{"formula": "InGaZnO4 (amorphous)", "case": "O atom (bonded to 1 In, 1 Ga and 2 Zn; 3.00 Å from the defect) at interstitial H (charge +1; as a hydroxyl; nearest metals Zn at 2.3 Å, Zn at 2.3 Å, Zn at 2.6 Å, Zn at 2.6 Å and In at 2.8 Å)", "xc": "r2SCAN meta-GGA", "remark": "not checked against measurements; a learned potential made the glass; without the cell's charged background, about 0.2 eV higher per unit of positive charge; with the core hole its sign may differ", "initial-state oxygen 1s core-electron binding energy minus its mean value in the film without defects [eV]": -0.19, "initial-state ΔBE(O 1s) vs. the same atom without the defect [eV]": 0.31}